Simulation summary

At the r²SCAN level, the 193Ir Mössbauer spectrum of Ti4FeIr5 in P4/mmm shows an average isomer shift relative to Ir metal of 1.19 mm/s.
At the r²SCAN level, the 193Ir Mössbauer spectrum of Mg2Nb2Ir3 in R-3m shows an average isomer shift relative to Ir metal of 1.30 mm/s.
According to r²SCAN, the 193Ir Mössbauer spectrum of Mg2Zr2Ir3 in R-3m has an average isomer shift relative to Ir metal of 1.23 mm/s.
According to r²SCAN, iridium-193 Mössbauer spectra of Cr₂Ir₅Ru in Amm2 has an average isomer shift relative to Ir metal of 0.79 mm/s.
According to r²SCAN, iridium-193 Mössbauer spectra of Ir₅MnTi₆ in Cmmm has an average isomer shift relative to Ir metal of 1.50 mm/s.
According to r²SCAN, iridium-193 Mössbauer spectra of Ir₃NiSi₄Y₂ in P-4m2 has an average isomer shift relative to Ir metal of 1.15 mm/s.
At the r²SCAN level, iridium-193 Mössbauer spectra of Ca₂Ir₃Si₄Zn in P-4m2 shows an average isomer shift relative to Ir metal of 1.14 mm/s.
At the r²SCAN level, iridium-193 Mössbauer spectra of Ir₂La₆NRh in R3 shows an average isomer shift relative to Ir metal of 3.35 mm/s.
According to r²SCAN, iridium-193 Mössbauer spectra of Ir₆Mn₂Rh in C2/m has an average isomer shift relative to Ir metal of 0.42 mm/s.
At the r²SCAN level, the 193Ir Mössbauer spectrum of Y2Ir3Al9 in C2/c shows an average isomer shift relative to Ir metal of 0.40 mm/s.
At the r²SCAN level, iridium-193 Mössbauer spectra of Co₄Ir₃Ni in C2/m shows an average isomer shift relative to Ir metal of 0.52 mm/s.
According to r²SCAN, iridium-193 Mössbauer spectra of GeIr₄Si₃ in Pm has an average isomer shift relative to Ir metal of -0.45 mm/s.
According to r²SCAN, iridium-193 Mössbauer spectra of Cu₂IrY₆ in Immm has an average isomer shift relative to Ir metal of 1.68 mm/s.
At the r²SCAN level, the 193Ir Mössbauer spectrum of MgIr3Al2 in Cmmm shows an average isomer shift relative to Ir metal of -0.40 mm/s.
According to r²SCAN, iridium-193 Mössbauer spectra of AlIr₃Ti₂ in Cmmm has an average isomer shift relative to Ir metal of 0.71 mm/s.
At the r²SCAN level, iridium-193 Mössbauer spectra of Cr₂Ir₅Rh in Amm2 shows an average isomer shift relative to Ir metal of 0.73 mm/s.
At the r²SCAN level, iridium-193 Mössbauer spectra of Al₃Ca₂Ir₂Zn in Cm shows an average isomer shift relative to Ir metal of 1.30 mm/s.
At the r²SCAN level, iridium-193 Mössbauer spectra of Ir₃Ni in P4/mmm shows an average isomer shift relative to Ir metal of 0.22 mm/s.
According to r²SCAN, iridium-193 Mössbauer spectra of Al₄Ir₃Rh in I4/mmm has an average isomer shift relative to Ir metal of -0.48 mm/s.
At the r²SCAN level, iridium-193 Mössbauer spectra of Ir₃Rh₃V₂ in Amm2 shows an average isomer shift relative to Ir metal of 0.98 mm/s.
According to r²SCAN, the 193Ir Mössbauer spectrum of CoIr6Zn in C2/m has an average isomer shift relative to Ir metal of 0.16 mm/s.
At the r²SCAN level, iridium-193 Mössbauer spectra of CoIr₅V₄ in P4/mmm shows an average isomer shift relative to Ir metal of 1.19 mm/s.
According to r²SCAN, the 193Ir Mössbauer spectrum of Sr2Ir4GeSb3 in P-4m2 has an average isomer shift relative to Ir metal of -0.51 mm/s.
According to r²SCAN, the 193Ir Mössbauer spectrum of Zr2CoIrAs2 in Pm has an average isomer shift relative to Ir metal of 0.33 mm/s.
According to r²SCAN, the 193Ir Mössbauer spectrum of LaIr4Ga6 in P-6m2 has an average isomer shift relative to Ir metal of 0.52 mm/s.
According to r²SCAN, iridium-193 Mössbauer spectra of As₂CoIrTi₂ in Pm has an average isomer shift relative to Ir metal of 0.65 mm/s.
According to r²SCAN, iridium-193 Mössbauer spectra of Ir₆NiW₅ in Immm has an average isomer shift relative to Ir metal of 0.76 mm/s.
At the r²SCAN level, the 193Ir Mössbauer spectrum of Ni2RhIr3 in C2/c shows an average isomer shift relative to Ir metal of 0.61 mm/s.
According to r²SCAN, iridium-193 Mössbauer spectra of Ir₆NbV in P-6m2 has an average isomer shift relative to Ir metal of 0.64 mm/s.
According to r²SCAN, iridium-193 Mössbauer spectra of Ir₃La₈Pt₂ in P-1 has an average isomer shift relative to Ir metal of 3.19 mm/s.
At the r²SCAN level, iridium-193 Mössbauer spectra of CoIr₅ in C2/m shows an average isomer shift relative to Ir metal of 0.26 mm/s.
According to r²SCAN, iridium-193 Mössbauer spectra of Al₂AuIr₂NiTi₂ in P-4m2 has an average isomer shift relative to Ir metal of 0.69 mm/s.